Calculated properties

formula & measured & method & result \\
\hline
Ag(111)–GaN(11−20) (wurtzite type) interface & Ag on GaN: Schottky barrier for electrons 0.82 eV (I-V) & r2SCAN+rVV10 with HSE06 band edges & electron barrier height 1.27 eV \\
Pmc21 ScAlN2(010) [wurtzite (10-10)] on Fm-3m MnS(100) & - & r2SCAN+rVV10 with HSE06 band edges & ΔEv (ScAlN2 relative to MnS) -0.50 eV; ΔEc (ScAlN2 relative to MnS) 0.89 eV \\
Fm-3m K2Se(111) on P-3m1 BaMg2Sb2(0001) & - & r2SCAN+rVV10 & work of separation 0.48 J m-2; shortest nearest-neighbour distance across the interface 2.60 Å; interface dipole Δ -2.38 eV \\
BaAu2O4(100)/Cu2HgSiS4(110) heterointerface & - & r2SCAN+rVV10 with HSE06 band edges & ΔEv (BaAu2O4 relative to Cu2HgSiS4) -0.80 eV; ΔEc (BaAu2O4 relative to Cu2HgSiS4) 0.57 eV \\